DFT results

crystal	symmetry	case	method	result
Mn₂ZrSnO₆	No. 146	Sb atom occupying a Sn lattice site, 1 in every 4 substituted	DFT-PBEsol	net spin magnetization integrated over the cell 0.939 μ_B; highest spin magnetic moment among all atomic sites 4.325 μ_B
wurtzite InN	-	(101̄0) surface, thickness t = 9.2 Å	DFT-r2SCAN	ionization potential (IP) 5.22 eV
Cs₃Rb₃Cl₃IBr₂	No. 35	-	SevenNet-0 (machine-learned potential)	enthalpy of formation -1.85 eV/atom
Sr₃CrN₃	No. 176	Cu atom occupying a Cr lattice site, 1 in every 4 substituted	DFT-r2SCAN	lattice constant a 7.715 Å; cell parameter along the c axis 5.265 Å; doped-site bond distance d_avg, averaged over the 3 nearest neighbours 2.004 Å; ΔV/V (per-atom volumes) -1.137 %
In₃P₂Sb	No. 119	(100) surface, thickness t = 8.6 Å	DFT (LDA)	calculated direct gap E_g,dir 0.604 eV
ordered Si₀.₅Ge₀.₅	No. 160	neutral Ge self-interstitial, 32 atoms per supercell	DFT-PBEsol	largest atomic shift in the host crystal 0.123 Å
Li₃CrO₄	No. 31	neutral O vacancy (site 3 of 3), 32 atoms per supercell	DFT-PBEsol	largest atomic shift in the host crystal 0.617 Å
ordered MoS₁.₅Se₀.₅	No. 31	Sb atom occupying a Mo lattice site (next to 3 S and 3 Se), with 12.5% antimony	PBE+D3(BJ)	net spin magnetization integrated over the cell 0.996 μ_B; highest spin magnetic moment among all atomic sites 0.226 μ_B
hcp Ru	P63/mmc	(11-20) surface, 4.1 Å film	DFT-PBE	average DOS within approximately ±0.2 eV of the Fermi level 1.485 states/eV per atom
ordered Ge₀.₇₅Si₀.₂₅	No. 166	neutral Li interstitial, supercell of 32 atoms, under germanium-rich conditions	DFT-PBEsol	E_form 0.16 eV
TiMg	No. 221	(110) surface, thickness t = 9.4 Å	PET-OMat-S (machine-learned potential)	surface energy σ 0.94 J m-2
Sn₃N₄	No. 159	Ga atom occupying a Sn lattice site (site 1 of 2), 1 in every 12 substituted	DFT-PBEsol	lattice constant a 9.082 Å; cell parameter along the c axis 6.532 Å; doped-site bond distance d_avg, averaged over the 4 nearest neighbours 1.931 Å; ΔV/V (per-atom volumes) -1.506 %